Computed values

Bi$_{2}$Sb$_{4}$S$_{4}$Te$_{5}$ in Cm, monoclinic, isolated sheet, layer count 1 by PET-MAD-S 1.6+D3(BJ) (machine-learned potential) → energy of cleavage 0.3 J/m2